First-principles data

At the PET-OMat-S (machine-learned potential) level, Ni4ErY3Sb4 (P-43m, no. 215) shows a bulk modulus of 92 GPa.
At the DFT-PBEsol level, TaSiC2 (P3m1) shows a density of electronic states g(E) within roughly 0.2 eV on either side of the Fermi level of 0.280 states/eV per atom, a GH of 91.52 GPa, a Young's modulus (Voigt–Reuss–Hill average) of 240.4 GPa, an elastic modulus C11 of 379.9 GPa, an elastic modulus C12 of 112.4 GPa and an elastic modulus C13 of 135.4 GPa.
According to PET-OMAD-S+D3(BJ) (machine-learned potential), the (11-20) surface of ordered InP0.5As0.5 (R3m, no. 160) (6.3 Å film) has a surface energy per unit area of 0.88 J/m².
According to DFT-PBE, the (010) surface of marcasite FeTe2 (Pnnm) (15.6 Å film) (remark: doubtful) has a density of electronic states g(E) within roughly 0.2 eV on either side of the Fermi level of 0.666 states/eV per atom.
According to DFT-PBE, ordered LuScAs0.5P1.5 (I4/mmm, no. 139) has a ΔHf of -1.50 eV atom⁻¹.
At the LAK level, W3ReS6Se2 (P3m1, no. 156) shows a net magnetic moment μ of 0.08 Bohr magnetons per atom.
At the r2SCAN+rVV10 level, a two-dimensional crystal of GaTlGe2Te2 (R3m, no. 160) (1 layer) (remark: doubtful: it includes the strain energy of another functional's geometry) shows a ΔHf of -0.09 eV atom⁻¹.
According to revPBE+D3(BJ), the (111) surface of Cu3Au-type Pb3Na (14.0 Å film) (remark: doubtful: it includes the strain energy of another functional's geometry) has a surface energy per unit area of 0.70 J/m².